{"compound": "(101) surface of α-cristobalite SiO2 with 4.9 Q³ silanols per nm²", "system": "reaction Zn-O-H* + InMe3 → Zn-O-InMe2* + CH4 (next cycle's ligand exchange; following O-H* + ZnMe2 → O-ZnMe* + CH4 and then O-ZnMe* + H2O → O-Zn(OH)* + CH4; the grafted Zn is bonded to one O and one OH of the surface), 1.63 nm² supercell", "method": "HSE06-D3(BJ)//r²SCAN+rVV10", "remark": "r2SCAN+rVV10 missed its lab check on barriers; a lower path may exist", "activation barrier (from the adsorbed state) [eV]": 0.99, "transition-state energy (relative to the separated reactants) [eV]": -0.10}